First-principles data

DFT (r2SCAN) predicts that hexagonal holmium platinum arsenide (HoPtAs) (P6₃/mmc) (remark: 4f moments left out) has a magnetic moment of 0.0 Bohr magnetons per atom.
DFT (r2SCAN) predicts that wolframite-type zinc tungstate has a magnetic moment of 0.0 Bohr magnetons per atom.
DFT (LDA) gives B19 MoIr (Pmma) a magnetic moment of 0.0 Bohr magnetons per atom.
r2SCANh predicts that trigonal rubidium gold selenide (RbAu₃Se₂) (P3̄m1) has a magnetic moment of 0.0 Bohr magnetons per atom.
When Rh2FeSn (tetragonally distorted Heusler, I4/mmm) is measured, the saturation moment per atom is 0.925 μB (4.2 K). DFT (r2SCAN) predicts that full-Heusler Rh₂FeSn (Fm3̄m) has a magnetic moment of 0.0 Bohr magnetons per atom.
r2SCAN+rVV10 gives orthorhombic scandium bismuth selenide (Sc₄Bi₃Se) (Cmmm) a magnetic moment of 0.0 Bohr magnetons per atom.
DFT (r2SCAN) predicts that Th5Si4 (P41212) has a magnetic moment of 0.0 Bohr magnetons per atom.
DFT (r2SCAN) predicts that triclinic gadolinium yttrium molybdenum oxide (Gd₃YMo₆O₂₄) (P1) (remark: the magnetic order is undecided) has a magnetic moment of 0.6 Bohr magnetons per atom.
DFT (r2SCAN) predicts that monoclinic calcium neodymium niobium oxide (Ca₂NdNbO₆) (P2₁/c) (remark: 4f moments left out) has a magnetic moment of 0.0 Bohr magnetons per atom.
HSEsol gives triclinic SrMg₈Cd₇Te₄Se₁₂ (P1) a magnetic moment of 0.0 Bohr magnetons per atom.
DFT (r2SCAN) predicts that orthorhombic yttrium iron germanide (Y₃Fe₂Ge₇) (Cmmm) has a magnetic moment of 0.0 Bohr magnetons per atom.
hybrid DFT (HSE06) predicts that ZrV3O9 (Cc) (remark: the magnetic order is undecided) has a magnetic moment of 0.1 Bohr magnetons per atom.